Calculated properties

| Formula | System | Method | Remark | Thermodynamically stable charge state over the entire 1L-WS2 band gap [e] |
|---|---|---|---|---|
| an O vacancy near the interface of amorphous HfO2 on monolayer WS2 | 2.2 Å into the amorphous HfO2 from interface 2, at a site bonded to 3 Hf | HISS | one site in one model; shallow levels aren't counted; a lower structure may be missing | 2 |